Computed values

Formula & Space group & System & Theory & Remark & Result \\
\hline
alpha-aluminium oxide & - & defect pair of aluminum-site gallium and hydrogen in an interstitial position ($\mathrm{Ga_{Al}}$–$\mathrm{H_{i}}$), total magnetic moment 1 μB for q = -2 and 0 μB for q = -3, metastable configuration at q = -2 & r²SCAN + one-dimensional multiphonon theory with HSE06 coupling & it has rearranged away from the named sites; the pair isn't bound at some charges; such values missed their lab check badly, and real capture can be far faster & σ$_n$ (direct multiphonon, 300 K, q = -2) 8.7e-20 cm² \\
ordered Hf$_{0.5}$Zr$_{0.5}$O$_2$ & Pc, No. 7 & defect pair of hafnium-site silicon and an oxygen vacancy (SiHf–VO), at an O site coordinated by 2 Hf and 1 Zr (mean distance 2.11 Å), magnetic moment 1 μB in charge state +1 and 0 μB in charge state 0, metastable configuration in charge state +1 & HSE06 + one-dimensional multiphonon theory & it has rearranged away from the named sites; one charge is never the lowest (negative U); the host also self-traps holes; such values missed their lab check badly, and real capture can be far faster & hole capture cross-section σ$_p$ at room temperature via direct multiphonon emission, defect charge q = 0 before capture 1.1e-19 cm²; hole capture cross-section σ$_p$ at 150 K via direct multiphonon emission, defect charge q = 0 before capture 2.7e-20 cm²; hole capture cross-section σ$_p$ at 450 K via direct multiphonon emission, defect charge q = 0 before capture 4.8e-19 cm²; C$_p$ (300 K, direct multiphonon capture, defect charge q = 0 before capture) 8.4e-13 cm³/s; apparent activation energy E$_σ$ for hole capture at charge 0, from the cross-section near 300 K 0.08 eV \\
zinc-blende InP & F-43m & Na on In's site, net spin 1 μB at charge -1 and 0 μB at charge -2 & HISS + one-dimensional multiphonon theory with HSE06 coupling & such values missed their lab check badly, and real capture can be far faster & σ$_n$ (direct multiphonon, 300 K, q = -1) 1.4e-21 cm² \\
monoclinic hafnium dioxide & P2$_1$/c, No. 14 & defect pair of oxygen-site nitrogen and oxygen-site nitrogen (NO–NO), O sites with 3 Hf ligands, mean bond length 2.08 Å, and 3 Hf ligands, mean bond length 2.08 Å, net spin moment 1 μB when the charge is +1 and 0 μB when it is 0 & r²SCAN + one-dimensional multiphonon theory with HSE06 coupling & it has rearranged away from the named sites; one charge is never the lowest (negative U); other routes probably dominate; such values missed their lab check badly, and real capture can be far faster & σ$_n$ (direct multiphonon, 300 K, q = +1) 1.8e-19 cm² \\
cubic yttrium(III) oxide & Ia-3, No. 206 & yttrium-site titanium (TiY), at the Y site with 6 O neighbors (average distance 2.28 Å), spin moment 0 μB in the +1 charge state and 1 μB in the 0 charge state & HISS + one-dimensional multiphonon theory with HSE06 coupling & other routes probably dominate; such values missed their lab check badly, and real capture can be far faster & σ$_n$ (direct multiphonon, 300 K, q = +1) 5.4e-17 cm² \\
α-quartz SiO2 & P3221 & B on Si's site next to P on Si's site, net spin 1 μB at charge -1 and 0 μB at charge -2, in a metastable form at charge -1 & HISS + one-dimensional multiphonon theory with HSE06 coupling & one charge is never the lowest (negative U); the pair isn't bound at some charges; one vibration describes it poorly; the repulsion is overstated; such values missed their lab check badly, and real capture can be far faster & σ$_n$ (direct multiphonon, 300 K, q = -1) 1.8e-20 cm² \\
wurtzite GaN & P63mc & P on N's site next to interstitial F, net spin 0 μB at charge +3 and 1 μB at charge +2, in a metastable form at charge +2 & r²SCAN + one-dimensional multiphonon theory with HSE06 coupling & it has rearranged away from the named sites; one charge is never the lowest (negative U); from an extrapolated curve; near or past the s-wave limit, so it only shows fast capture; such values missed their lab check badly, and real capture can be far faster & σ$_n$ (direct multiphonon, 300 K, q = +3) 1.8e-12 cm² \\
cuprite dicopper oxide & - & hydrogen in an interstitial position ($\mathrm{H_{i}}$), total magnetic moment 1 μB for q = 0 and 0 μB for q = -1, metastable configuration at q = 0 & HISS + one-dimensional multiphonon theory with HSE06 coupling & one vibration describes it poorly; from an extrapolated curve; other routes probably dominate; such values missed their lab check badly, and real capture can be far faster & hole capture cross-section σ$_p$ at room temperature via direct multiphonon emission, defect charge q = -1 before capture 1.3e-23 cm² \\
periclase (magnesium monoxide) & - & magnesium-site platinum (PtMg), net spin moment: 2 μB for charge 0, 1 μB for charge -1 & DD-r²SCAN + one-dimensional multiphonon theory with HSE06 coupling & from an extrapolated curve; such values missed their lab check badly, and real capture can be far faster & σ$_n$ (direct multiphonon, 300 K, q = 0) 4.7e-16 cm² \\
monoclinic gallia & - & gallium-site palladium (PdGa), at the Ga site with 6 O neighbors (average distance 2.00 Å), spin moment 0 μB in the +1 charge state and 1 μB in the 0 charge state & r²SCAN + one-dimensional multiphonon theory with HSE06 coupling & the host also self-traps holes; such values missed their lab check badly, and real capture can be far faster & hole capture cross-section σ$_p$ at room temperature via direct multiphonon emission, defect charge q = 0 before capture 6.5e-17 cm² \\
sinoite (disilicon dinitride oxide) & - & oxygen antisite on the nitrogen site (ON), total magnetic moment 0 μB for q = -1 and 1 μB for q = -2, metastable configuration at q = -1 & DD-r²SCAN + one-dimensional multiphonon theory with HSE06 coupling & one charge is never the lowest (negative U); such values missed their lab check badly, and real capture can be far faster & σ$_n$ (direct multiphonon, 300 K, q = -1) 4.9e-20 cm² \\
4H-SiC & P63mc & Sc on Si's site next to a vacancy of C, on the hexagonal site of C and the quasi-cubic site of Si, net spin 0 μB at charge +1 and 1 μB at charge 0 & HISS + one-dimensional multiphonon theory with HSE06 coupling & from an extrapolated curve; other routes probably dominate; such values missed their lab check badly, and real capture can be far faster & σ$_n$ (direct multiphonon, 300 K, q = +1) 4.8e-20 cm² \\
baddeleyite (zirconium oxide) & - & carbon in an interstitial position ($\mathrm{C_{i}}$), total magnetic moment 0 μB for q = 0 and 1 μB for q = -1, metastable configuration at q = 0 & HISS + one-dimensional multiphonon theory with HSE06 coupling & one charge is never the lowest (negative U); a lower electronic state was found; the host also self-traps holes; from an extrapolated curve; other routes probably dominate; depends on where the coupling is taken; such values missed their lab check badly, and real capture can be far faster & hole capture cross-section σ$_p$ at room temperature via direct multiphonon emission, defect charge q = -1 before capture 2.1e-24 cm² \\
β-trisilicon tetranitride & - & defect pair of silicon-site aluminum and a silicon antisite on the nitrogen site (AlSi–SiN), 3-fold Si-coordinated N site, mean distance 1.73 Å, total magnetic moment 1 μB for q = +3 and 0 μB for q = +2, metastable configuration for q = +2 & HISS + one-dimensional multiphonon theory with HSE06 coupling & one charge is never the lowest (negative U); the repulsion is overstated; such values missed their lab check badly, and real capture can be far faster & hole capture cross-section σ$_p$ at room temperature via direct multiphonon emission, defect charge q = +2 before capture 2.4e-22 cm² \\
diamond-cubic germanium & Fd-3m, No. 227 & defect pair of a substitutional sulfur atom and fluorine in an interstitial position ($\mathrm{S_{Ge}}$–$\mathrm{F_{i}}$), net spin moment: 1 μB for charge 0, 0 μB for charge -1 & DD-r²SCAN + one-dimensional multiphonon theory with HSE06 coupling & one charge is never the lowest (negative U); it has rearranged away from the named sites; one vibration describes it poorly; from an extrapolated curve; such values missed their lab check badly, and real capture can be far faster & hole capture cross-section σ$_p$ at room temperature via direct multiphonon emission, defect charge q = -1 before capture 1.1e-14 cm² \\
rutile titanium(IV) oxide & P4$_2$/mnm, No. 136 & titanium-site iridium (IrTi), net spin moment: 1 μB for charge 0, 0 μB for charge -1 & HISS + one-dimensional multiphonon theory with HSE06 coupling & depends on the cell's size; depends on where the coupling is taken; such values missed their lab check badly, and real capture can be far faster & σ$_n$ (direct multiphonon, 300 K, q = 0) 7.4e-20 cm² \\